Calculations on the reaction CH3OH* → CH3O* + H* on Ru(10-15) precovered with 8.9 O per nm² (1.35 nm² cell) with rev-vdW-DF2 (remark: not checked against measurements; the layer rearranges into a higher form than its reference, and a lower one may exist; the search may have missed a lower arrangement of the layer) yield a reaction energy for separately adsorbed reactants and products of 0.31 eV.